{"compound": "ruthenium monoaluminide", "space_group": "Pm-3m, #221", "system": "vacancy-mediated Ru self-diffusion jump, jump vector (1, 0, 0) in fractional coordinates, jump length 2.98 Å", "method": "r2SCAN + a wind-force scattering model", "remark": "this method missed its lab check; its sign is often wrong in transition metals", "wind effective charge–resistivity product K for current along the hop direction (negative if the atom is pushed with the electrons) [μΩ·cm]": -137}
{"compound": "Al2Ca", "space_group": "Fd-3m", "system": "jump of one host Ca atom into a neighboring Ca vacancy, 3.46 Å jump with fractional vector 0.25, 0.25, 0.25", "method": "RPBE + a wind-force scattering model", "remark": "the same calculation in r2SCAN missed its lab check", "wind effective charge–resistivity product K for current along the hop direction (negative if the atom is pushed with the electrons) [μΩ·cm]": -38}
{"compound": "Ru", "space_group": "P63/mmc", "system": "jump of one solute Mo atom into a neighboring Ru vacancy, 2.64 Å jump with fractional vector 0.33, 0.67, 0.5", "method": "r2SCAN + a wind-force scattering model", "remark": "this method missed its lab check; its sign is often wrong in transition metals", "wind effective charge–resistivity product K for current along the hop direction (negative if the atom is pushed with the electrons) [μΩ·cm]": 158, "K (= ρ·Z_wind, j ∥ c, negative along the electron flow) [μΩ·cm]": 159, "electron-wind coefficient K, wind effective charge times resistivity, for current perpendicular to c (negative for a force along the electron flow) [μΩ·cm]": 155}
{"compound": "Ag", "space_group": "Fm-3m", "system": "jump of one solute Sn atom into a neighboring Ag vacancy, 2.9 Å jump with fractional vector 0, 0.5, 0.5", "method": "PBEsol + a wind-force scattering model", "remark": "the same calculation in r2SCAN missed its lab check", "wind effective charge–resistivity product K for current along the hop direction (negative if the atom is pushed with the electrons) [μΩ·cm]": -375}
{"compound": "triniobium aluminide", "space_group": "Pm-3n, #223", "system": "vacancy-mediated Nb self-diffusion jump, jump vector (-0.25, 0.5, -0.25) in fractional coordinates, jump length 3.18 Å", "method": "r2SCAN + a wind-force scattering model", "remark": "this method missed its lab check; the lattice has imaginary phonons in one or more functionals; its sign is often wrong in transition metals", "wind effective charge–resistivity product K for current along the hop direction (negative if the atom is pushed with the electrons) [μΩ·cm]": -54}
{"compound": "Al4Ca", "space_group": "I4/mmm, #139", "system": "vacancy-mediated Al self-diffusion jump, 2.55 Å hop from the Al 4e site to a symmetry-equivalent site, Δr = (0, 0, 0.23) in fractional coordinates", "method": "LAK + a wind-force scattering model", "remark": "the same calculation in r2SCAN missed its lab check; the scattering model may not suit this case", "wind effective charge–resistivity product K for current along the hop direction (negative if the atom is pushed with the electrons) [μΩ·cm]": -251}
{"compound": "molybdenum", "space_group": "Im-3m, #229", "system": "exchange of a solute Al atom with a neighboring Mo vacancy, jump vector (0.5, 0.5, 0.5) in fractional coordinates, jump length 2.73 Å", "method": "PBEsol + a wind-force scattering model", "remark": "the same calculation in r2SCAN missed its lab check; its sign is often wrong in transition metals", "wind effective charge–resistivity product K for current along the hop direction (negative if the atom is pushed with the electrons) [μΩ·cm]": 43}
{"compound": "columbium", "space_group": "Im-3m, #229", "system": "exchange of a solute W atom with a neighboring Nb vacancy, jump vector (0.5, 0.5, 0.5) in fractional coordinates, jump length 2.86 Å", "method": "r2SCAN + a wind-force scattering model", "remark": "this method missed its lab check; its sign is often wrong in transition metals", "wind effective charge–resistivity product K for current along the hop direction (negative if the atom is pushed with the electrons) [μΩ·cm]": 109}
{"compound": "Ni2Si", "space_group": "Pnma", "system": "jump of one host Ni atom into a neighboring Ni vacancy, 2.61 Å jump with fractional vector 0.37, 0, 0.27, from the 4c Ni site whose nearest neighbor is Si at 2.32 Å to the 4c Ni site whose nearest neighbor is Si at 2.29 Å", "method": "PBEsol + a wind-force scattering model", "remark": "the same calculation in r2SCAN missed its lab check; its sign is often wrong in transition metals", "wind effective charge–resistivity product K for current along the hop direction (negative if the atom is pushed with the electrons) [μΩ·cm]": -79}
{"compound": "PtAl2", "space_group": "Fm-3m", "system": "jump of one host Pt atom into a neighboring Pt vacancy, 4.18 Å jump with fractional vector 0, 0.5, 0.5", "method": "LAK + a wind-force scattering model", "remark": "the same calculation in r2SCAN missed its lab check; its sign is often wrong in transition metals; the jump passes through an intermediate minimum", "wind effective charge–resistivity product K for current along the hop direction (negative if the atom is pushed with the electrons) [μΩ·cm]": -338}
{"compound": "Ta", "space_group": "Im-3m", "system": "jump of one solute Zr atom into a neighboring Ta vacancy, 2.86 Å jump with fractional vector 0.5, 0.5, 0.5", "method": "r2SCAN + a wind-force scattering model", "remark": "this method missed its lab check; its sign is often wrong in transition metals", "wind effective charge–resistivity product K for current along the hop direction (negative if the atom is pushed with the electrons) [μΩ·cm]": 88}
{"compound": "copper", "space_group": "Fm-3m, #225", "system": "exchange of a solute Ti atom with a neighboring Cu vacancy, jump vector (0, 0.5, 0.5) in fractional coordinates, jump length 2.53 Å", "method": "r2SCAN + a wind-force scattering model", "remark": "this method missed its lab check", "wind effective charge–resistivity product K for current along the hop direction (negative if the atom is pushed with the electrons) [μΩ·cm]": -320}